First-principles data

| formula | system | method | remark | ΔE_r (each adsorbed species calculated separately) [eV] |
|---|---|---|---|---|
| reaction Ru(dmbd)(CO)3* → Ru(CO)3* + dmbd* on Ru(10-11) | dmbd: 2,3-dimethylbutadiene | RPBE//rev-vdW-DF2 | this method puts whole depositions too far uphill; a ligand is bound by another atom than usual | -0.43 |